* Ti2Sm2O5S2 (I4/mmm), Tm-on-Sm substitution, under the most favorable growth conditions for the defect: r2SCAN with HSE06 band edges defect formation energy E^f for a mid-gap Fermi level 0.05 eV